r2SCAN+D3(BJ) run on monoclinic arsenic telluride, Rh on the As site (3-fold site), 1 out of 12 (remark: doubtful) finished: calculated largest energy gap near the Fermi level = 0.509 eV, calculated electronic gap between occupied and empty levels = 0.509 eV; vs experimental value: undoped As2Te3 (monoclinic, C2/m): band gap 1.0 eV (0 K)